Simulation summary

| crystal | symmetry | system | functional | result |
|---|---|---|---|---|
| Zn₂SrAs₂ | P-3m1 | - | an optimally tuned hybrid with spin-orbit coupling | theoretical band gap 1.13 eV |
| Ba4IrO6 | R-3c | (02-21) surface | r²SCAN+rVV10 | specific surface energy 0.95 J m⁻² |
| Fe₄₇NaGe₁₆ | I4/mmm | - | r2SCAN | magnetic moment 1.92 Bohr magnetons per atom |
| W₇CuY₁₆O₄₈ | P1 | - | r2SCAN | ΔHf -3.15 eV/atom |
| TiV4W | C2/m | (31-2) surface | r2SCAN | work function Φ 4.76 eV |
| TaNb2W2 | Cmcm | dilute K solute | r2SCAN | solution energy of K 6.41 eV; dissolution energy of potassium at saturation 6.41 eV; ΔV per K atom 7.8 Å^3 |
| MnFe5Co6 | Immm | - | r2SCAN | bulk modulus B0 200 GPa |
| RuZr₅Sb₂(100) | I4/mcm | - | PBEsol | specific surface energy 1.30 J m⁻² |